Simulation summary

We ran r2SCAN meta-GGA on monoclinic Fe-Ru-Ir compound Fe$_{2}$RuIr$_{8}$ (space group No. 12) (remark: not the ground state) and found that its net magnetic moment is 0.53 μB per atom.